the aqueous cleavage of the Si-N bond of SiF3-N(SiH3)2 (a cluster model of silicon nitride) by F⁻, 1 further explicit water, etchant at 1 mol/L, associative path / PBE0-D3(BJ)/SMD//B3LYP-D4 (remark: this method missed its lab check; the change with temperature is unreliable; with so few waters the barrier may be far off; ωB97M-V's Si-N barriers are far below those from measured etch rates) / log10 of the pseudo-first-order Eyring rate constant per bond in s⁻¹ at 80 °C and 1 mol/L etchant 2.2
Si–C scission (cluster: Si(OSiH3)2(OH)-CH3, model for: low-k SiCOH, etchant: aq. HF with H3O⁺), explicit solvation by 3 extra waters, 1 molar etchant in preassociated form, associative channel / PBE0-D3(BJ)/SMD//B3LYP-D4 (remark: this method missed its lab check; the change with temperature is unreliable) / log10 of the Eyring rate constant per bond (s⁻¹) at 80 °C and 1 M preassociated etchant -13.2
Sc–O bond cleavage in ScCl2(H2O)-OSc(OH)2(H2O) (a cluster model of Sc2O3) by F⁻ in aqueous solution, 1 M etchant, 3 more waters treated explicitly, bond from the metal to the incoming group forms first / PBE0-D3(BJ)/SMD//B3LYP-D4 (remark: this method missed its lab check; the change with temperature is unreliable; another path, with a much lower barrier, may be taken instead; the metal has fewer neighbors than in many solids, so may react far more easily than its film; the metal may hold too few waters; ωB97M-V's barriers on metals are below measured ones; forms with a further bridge, which can be much lower, were left out) / log10 of the pseudo-first-order Eyring rate constant per bond in s⁻¹ at 80 °C and 1 mol/L etchant 6.3
Si–Ge bond cleavage in Si(OH)2F-GeH3 (a cluster model of SiGe) by F⁻ in aqueous solution, 3 extra explicit H2O, [etchant] = 1 M, associative pathway / r2SCAN-D4/SMD//B3LYP-D4 (remark: this method missed its lab check; the change with temperature is unreliable; ωB97M-V's barriers for Ge and SiGe are far above those from measured etch rates) / log10 of the pseudo-first-order Eyring rate constant per bond in s⁻¹ at 80 °C and 1 mol/L etchant 7.1
aqueous cleavage of the Sn-O bond of Sn(CH3)(OH)2-OSn(OH)2CH3 (a cluster model of a tin-oxo resist) by HF2⁻ with NH4⁺, pathway with the new ligand coordinating to the metal first, 3 additional explicit waters, preformed etchant complex at 1 mol/L / LC-ωPBE-D3(BJ)/SMD//B3LYP-D4 (remark: this method missed its lab check; the change with temperature is unreliable; the metal has fewer neighbors than in many solids, so may react far more easily than its film; the metal may hold too few waters; ωB97M-V's barriers on metals are below measured ones; forms with a further bridge, which can be much lower, were left out) / log10 of the Eyring rate constant per bond (s⁻¹) at 80 °C and 1 M preassociated etchant 7.8
aqueous cleavage of the Si-P bond of Si(OH)3-PH2 (a cluster model of phosphorus-doped silicon) by HF, 3 extra explicit H2O, [etchant] = 1 M, associative pathway / DLPNO-CCSD(T)/CBS//B3LYP-D4 plus ωB97M-V/SMD solvation (remark: this method missed its lab check; the change with temperature is unreliable) / log10 of the pseudo-first-order Eyring rate constant per bond in s⁻¹ at 80 °C and 1 mol/L etchant 0.7
the aqueous cleavage of the In-P bond of In(OH)2(H2O)-PH2 (a cluster model of InP) by acid hydrolysis with H3O⁺, 4 further explicit waters, etchant at 1 mol/L, hydrolysis / LC-ωPBE-D3(BJ)/SMD//B3LYP-D4 (remark: this method missed its lab check; the change with temperature is unreliable; the metal has fewer neighbors than in many solids, so may react far more easily than its film; the metal may hold too few waters; ωB97M-V's barriers on metals are below measured ones) / log10 of the pseudo-first-order Eyring rate constant per bond in s⁻¹ at 80 °C and 1 mol/L etchant 1.2 / log10 of the pseudo-first-order Eyring rate constant per bond in s⁻¹ at 160 °C and 1 mol/L etchant 3.3
Zr-N cleavage by F⁻(aq) in ZrF3-NHZr(OH)3 (oxidized Zr nitride surface, cluster model), 1 M etchant, 3 more waters treated explicitly, bond from the metal to the incoming group forms first / ωB97M-V/C-PCM//B3LYP-D4 (remark: this method missed its lab check; the change with temperature is unreliable; the metal has fewer neighbors than in many solids, so may react far more easily than its film; the metal may hold too few waters; ωB97M-V's barriers on metals are below measured ones; forms with a further bridge, which can be much lower, were left out) / log10 of the pseudo-first-order Eyring rate constant per bond in s⁻¹ at 80 °C and 1 mol/L etchant -0.4
aqueous cleavage of the Si-O bond of Si(OH)2-O in the ring Si(OH)2O(SiH2O)4 (a cluster model of SiO2) by HF with HCl, explicit solvation by 3 extra waters, 1 molar etchant in preassociated form, associative channel / ωB97M-V/C-PCM//B3LYP-D4 (remark: this method missed its lab check; the change with temperature is unreliable) / log10 of the Eyring rate constant per bond (s⁻¹) at 80 °C and 1 M preassociated etchant 1.4
the aqueous cleavage of the Si-P bond of SiF3-PH2 (a cluster model of phosphorus-doped silicon) by water, 3 further explicit waters, in pure water, associative path / DLPNO-CCSD(T)/CBS//B3LYP-D4 plus ωB97M-V/SMD solvation (remark: this method missed its lab check; the change with temperature is unreliable) / decadic logarithm of the Eyring–Polanyi rate per bond in s⁻¹ at 80 °C in neat water 3.0 / decadic logarithm of the Eyring–Polanyi rate per bond in s⁻¹ at 160 °C in neat water 3.2
hydrolytic scission of the Si–C bond of Si(OSiH3)2(OH)–CH3, a molecular model of low-k organosilicate glass, promoted by ethylenediamine (EDA) in water, 3 extra explicit H2O, [etchant] = 1 M, associative pathway / PBE0-D3(BJ)/SMD//B3LYP-D4 (remark: this method missed its lab check; the change with temperature is unreliable) / log10 of the pseudo-first-order Eyring rate constant per bond in s⁻¹ at 80 °C and 1 mol/L etchant -11.2
the aqueous oxidation of the Si-H bond of SiH2(SiH3)-H (a cluster model of silicon) by H2O2 with NH3, 3 further explicit waters, etchant at 1 mol/L, its parts already together, multistep oxidation / PBE0-D3(BJ)/SMD//B3LYP-D4 (remark: this method missed its lab check; the change with temperature is unreliable) / log10 of the Eyring rate constant per bond (s⁻¹) at 80 °C and 1 M preassociated etchant -2.8
aqueous Al-N scission with HBr as the etching species (Al(OH)2(H2O)-NH2 cluster for AlN), pathway with the new ligand coordinating to the metal first, 3 additional explicit waters, preformed etchant complex at 1 mol/L / r2SCAN-D4/SMD//B3LYP-D4 (remark: this method missed its lab check; the change with temperature is unreliable; the metal has fewer neighbors than in many solids, so may react far more easily than its film; the metal may hold too few waters; ωB97M-V's barriers on metals are below measured ones) / log10 of the Eyring rate constant per bond (s⁻¹) at 80 °C and 1 M preassociated etchant 4.1
the aqueous cleavage of the Si-N bond of Si(NH2)(OH)2-N(SiH3)2 (a cluster model of silicon nitride) by HF with H3PO4, 3 further explicit waters, etchant at 1 mol/L, its parts already together, associative path / LC-ωPBE-D3(BJ)/SMD//B3LYP-D4 (remark: this method missed its lab check; the change with temperature is unreliable; probably overstates the barrier, as another protonated group would leave first; ωB97M-V's Si-N barriers are far below those from measured etch rates) / log10 of the Eyring rate constant per bond (s⁻¹) at 80 °C and 1 M preassociated etchant 8.1 / log10 of the Eyring rate constant per bond (s⁻¹) at 160 °C and 1 M preassociated etchant 8.7
the aqueous cleavage of the Si-O bond of SiF3-OSiH3 (a cluster model of SiO2) by OH⁻, 1 further explicit water, etchant at 1 mol/L, associative path / ωB97M-V/C-PCM//B3LYP-D4 (remark: this method missed its lab check; the change with temperature is unreliable; with so few waters the barrier may be far off) / log10 of the pseudo-first-order Eyring rate constant per bond in s⁻¹ at 80 °C and 1 mol/L etchant 0.2
the aqueous cleavage of the Ga-O bond of [Ga(OH)3-OSi(OH)3]⁻ (a cluster model of a silicate of Ga) by HF2⁻, 3 further explicit waters, etchant at 1 mol/L, a path on which the metal first binds the new group / r2SCAN-D4/SMD//B3LYP-D4 (remark: this method missed its lab check; the change with temperature is unreliable; continuum solvation is poor at so high a charge; the metal has fewer neighbors than in many solids, so may react far more easily than its film; the metal may hold too few waters; ωB97M-V's barriers on metals are below measured ones; forms with a further bridge, which can be much lower, were left out) / log10 of the pseudo-first-order Eyring rate constant per bond in s⁻¹ at 80 °C and 1 mol/L etchant 7.2
oxidation of the Si-Si linkage in Si(SiH3)F2-SiH3 (a molecular model of silicon) in aqueous media with H2O2 as the oxidant, multistep oxidation, 1 extra explicit water, 1 M etchant / LC-ωPBE-D3(BJ)/SMD//B3LYP-D4 (remark: this method missed its lab check; the change with temperature is unreliable) / log10 of the pseudo-first-order Eyring rate constant per bond in s⁻¹ at 80 °C and 1 mol/L etchant -3.9
the aqueous cleavage of the Ta-O bond of TaO(OH)2-OTaO(OH)2 (a cluster model of Ta2O5) by HF, no further explicit waters, etchant at 1 mol/L, a path on which the metal first binds the new group / LC-ωPBE-D3(BJ)/SMD//B3LYP-D4 (remark: this method missed its lab check; the change with temperature is unreliable; the metal has fewer neighbors than in many solids, so may react far more easily than its film; the metal may hold too few waters; ωB97M-V's barriers on metals are below measured ones; forms with a further bridge, which can be much lower, were left out) / log10 of the pseudo-first-order Eyring rate constant per bond in s⁻¹ at 80 °C and 1 mol/L etchant 2.1
aqueous HF2⁻ etching of the Si–O bond of Si(OH)3-OC(O)CH3 (cluster model of deposited SiO2), 3 extra explicit H2O, [etchant] = 1 M, associative pathway / LC-ωPBE-D3(BJ)/SMD//B3LYP-D4 (remark: this method missed its lab check; the change with temperature is unreliable) / log10 of the pseudo-first-order Eyring rate constant per bond in s⁻¹ at 80 °C and 1 mol/L etchant 6.0
aqueous cleavage of the Si-O bond of Si(OSiH3)3-OH (a cluster model of SiO2) by OH⁻ with N(CH3)4⁺, explicit solvation by 3 extra waters, 1 molar etchant in preassociated form, associative channel / LC-ωPBE-D3(BJ)/SMD//B3LYP-D4 (remark: this method missed its lab check; the change with temperature is unreliable) / log10 of the Eyring rate constant per bond (s⁻¹) at 80 °C and 1 M preassociated etchant 2.5
the aqueous cleavage of the Si-N bond of Si(CH3)3-NHSiH3 (a cluster model of SiCN) by HF with H3PO4, 3 further explicit waters, etchant at 1 mol/L, its parts already together, direct path with no adduct / PBE0-D3(BJ)/SMD//B3LYP-D4 (remark: this method missed its lab check; the change with temperature is unreliable; a lower path may exist; ωB97M-V's Si-N barriers are far below those from measured etch rates) / log10 of the Eyring rate constant per bond (s⁻¹) at 80 °C and 1 M preassociated etchant 5.9 / log10 of the Eyring rate constant per bond (s⁻¹) at 160 °C and 1 M preassociated etchant 5.3
the aqueous oxidation of the Ge-Si bond of Ge(OH)2F-SiH3 (a cluster model of SiGe) by peracetic acid, 3 further explicit waters, etchant at 1 mol/L, multistep oxidation / ωB97M-V/C-PCM//B3LYP-D4 (remark: this method missed its lab check; the change with temperature is unreliable; ωB97M-V's barriers for Ge and SiGe are far above those from measured etch rates) / log10 of the pseudo-first-order Eyring rate constant per bond in s⁻¹ at 80 °C and 1 mol/L etchant 1.0
Ge–O bond scission by H3PO4 in water for Ge(GeH3)3–OH (a cluster model of Ge), 3 extra explicit H2O, [etchant] = 1 M, associative pathway / LC-ωPBE-D3(BJ)/SMD//B3LYP-D4 (remark: this method missed its lab check; rough, as its top isn't a saddle) / log10 of the pseudo-first-order Eyring rate constant per bond in s⁻¹ at 25 °C and 1 mol/L etchant 4.8
the aqueous cleavage of the In-N bond of InCl2(H2O)-NHIn(OH)2(H2O) (a cluster model of InN) by water, 3 further explicit waters, in pure water, hydrolysis / ωB97M-V/C-PCM//B3LYP-D4 (remark: this method missed its lab check; the change with temperature is unreliable; the metal has fewer neighbors than in many solids, so may react far more easily than its film; the metal may hold too few waters; ωB97M-V's barriers on metals are below measured ones; forms with a further bridge, which can be much lower, were left out) / decadic logarithm of the Eyring–Polanyi rate per bond in s⁻¹ at 80 °C in neat water 4.5 / decadic logarithm of the Eyring–Polanyi rate per bond in s⁻¹ at 160 °C in neat water 6.3
OH⁻-induced splitting of Ga(OH)2(H2O)-AsH2 (GaAs model cluster) at its Ga–As bond under aqueous conditions, without additional explicit water molecules, etchant 1 mol L⁻¹, hydrolysis route / DLPNO-CCSD(T)/CBS//B3LYP-D4 plus ωB97M-V/SMD solvation (remark: this method missed its lab check; the metal has fewer neighbors than in many solids, so may react far more easily than its film; the metal may hold too few waters; with so few waters the barrier may be far off; ωB97M-V's barriers on metals are below measured ones) / log10 of the pseudo-first-order Eyring rate constant per bond in s⁻¹ at 25 °C and 1 mol/L etchant -4.7
the aqueous cleavage of the Ti-O bond of Ti(OSiH3)2(OH)-OSiH3 (a cluster model of a silicate of Ti) by HF2⁻, 3 further explicit waters, etchant at 1 mol/L, a path on which the metal first binds the new group / r2SCAN-D4/SMD//B3LYP-D4 (remark: this method missed its lab check; the change with temperature is unreliable; rough, as its top isn't a saddle; the metal has fewer neighbors than in many solids, so may react far more easily than its film; the metal may hold too few waters; ωB97M-V's barriers on metals are below measured ones; forms with a further bridge, which can be much lower, were left out) / log10 of the pseudo-first-order Eyring rate constant per bond in s⁻¹ at 80 °C and 1 mol/L etchant 6.4
the aqueous oxidation of the Ge-Si bond of GeHF2-SiH3 (a cluster model of SiGe) by HO2⁻, 3 further explicit waters, etchant at 1 mol/L, multistep oxidation / PBE0-D3(BJ)/SMD//B3LYP-D4 (remark: this method missed its lab check; the change with temperature is unreliable; counts from a minimum that may not be reached; ωB97M-V's barriers for Ge and SiGe are far above those from measured etch rates) / log10 of the pseudo-first-order Eyring rate constant per bond in s⁻¹ at 80 °C and 1 mol/L etchant 4.2
cleavage of the B–O bond in the borosilicate glass model cluster B(OH)2–OSi(OH)3 by aqueous F⁻, without additional explicit water molecules, etchant 1 mol L⁻¹, associative route / ωB97M-V/C-PCM//B3LYP-D4 (remark: this method missed its lab check; the change with temperature is unreliable; with so few waters the barrier may be far off) / log10 of the pseudo-first-order Eyring rate constant per bond in s⁻¹ at 80 °C and 1 mol/L etchant -0.7
aqueous cleavage of the B-O bond of B(OH)2-OPO(OH)2 (a cluster model of borophosphosilicate glass) by water (helped by H3PO4), 3 extra explicit H2O, [etchant] = 1 M, associative pathway / ωB97M-V/C-PCM//B3LYP-D4 (remark: this method missed its lab check; the change with temperature is unreliable) / log10 of the pseudo-first-order Eyring rate constant per bond in s⁻¹ at 80 °C and 1 mol/L etchant 6.0
the aqueous oxidation of the Si-H bond of SiF3-H by H2O2 with F⁻, 3 further explicit waters, etchant at 1 mol/L, its parts already together, multistep oxidation / LC-ωPBE-D3(BJ)/SMD//B3LYP-D4 (remark: this method missed its lab check; the change with temperature is unreliable) / log10 of the Eyring rate constant per bond (s⁻¹) at 80 °C and 1 M preassociated etchant -1.1
aqueous cleavage of the Si-H bond of SiH-H on an edge of a ten-atom cage cut from silicon and capped with H, as on a (100) face (a cluster model of silicon) by HF with H3O⁺, 3 additional explicit water molecules, 1 M preassociated etchant, direct pathway without adduct formation / LC-ωPBE-D3(BJ)/SMD//B3LYP-D4 (remark: this method missed its lab check; the change with temperature is unreliable) / log10 of the Eyring rate constant per bond (s⁻¹) at 80 °C and 1 M preassociated etchant -3.6